First-principles data

r2SCAN gives yttrium disilicate (Pnma) an average self-force constant of Y of 219 N/m, an average self-force constant of Si of 752 N/m and an average self-force constant of O of 302 N/m.